Calculated properties

According to r2SCAN+rVV10, one He atom in LaAlO3 glass (at one cell's bottleneck, in a ring of 3 Al, 1 La and 4 O atoms, centred 2.04 Å from the nearest atom of the undisturbed glass, closest contact He to O 2.20 Å) (remark: not checked against measurements; a learned potential made the glass; a lower site may be missing) has a barrier to diffusion (highest point of the easiest path through the glass, relative to the lowest site) of 0.88 eV.
According to PBEsol on r2SCAN geometries, an extra Au atom in organosilicate glass (SiCOH) with CH2 as a quarter of its bridges (net charge 0, mean of per-cell minimum-energy sites) (remark: not checked against measurements; the glass is a bond-switching model) has a solution energy (against bulk Au) of 3.21 eV and a solution energy (against a free Au atom) of -0.52 eV.
According to ωB97M-V/SMD//B3LYP-D4, the reaction in which HF2⁻, accompanied by NH4⁺, splits the Si–N bond of the silicon nitride model fragment Si(NHSiH3)F2-NHSiH3 in an aqueous medium (reactants plus 3 explicit H2O, preformed etchant complex conc. 1 M, associative mechanism) (remark: this method missed its lab check) has a Gibbs energy of the reactant complex relative to the separated reactants (25 °C) of 24.2 kJ/mol, a Gibbs energy of the first transition state relative to the separated reactants (Si-F forms, 25 °C) of 34.9 kJ/mol, a Gibbs energy of the first intermediate relative to the separated reactants (adduct, 25 °C) of 0.3 kJ/mol, a Gibbs energy of the second transition state relative to the separated reactants (2 H transfers, 25 °C) of 21.5 kJ/mol, a Gibbs energy of the second intermediate relative to the separated reactants (adduct, 25 °C) of -1.7 kJ/mol and a Gibbs energy of the third transition state relative to the separated reactants (Si-F forms, 25 °C) of 11.5 kJ/mol.
According to PBE0-D3(BJ) on r2SCAN+rVV10 geometries, the reaction Si-H + CH3OH → Si-OCH3 + H2 of one molecule with one Si-H bond in hydrogenated amorphous silicon carbide (SiC:H) with 42% H (modelled as Si40C44H60) (mean over 3 typical bonds) (remark: barely checked against measurements; the glass is a bond-switching model; probably about 0.2 eV too low, to judge by coupled cluster on molecules) has a transition-state energy (relative to the free gas and the empty glass) of 2.50 eV and an activation barrier (from the molecule's lowest state beside the bond) of 2.31 eV.